Simulation summary

- amorphous In-Zn oxide (In:Zn = 1:3), O atom (bonded to 1 In and 3 Zn; 2.99 Å from the defect) at interstitial H (charge -1; as H on metal; nearest metals In at 2.0 Å, In at 2.1 Å, Zn at 2.4 Å, Zn at 2.6 Å and Zn at 2.7 Å): LAK on r2SCAN geometries (remark: such values missed their lab check; a learned potential made the glass; usually not the lowest form at this charge) ¹⁷O quadrupole coupling C_Q (eQV_zz/h) -2.48 MHz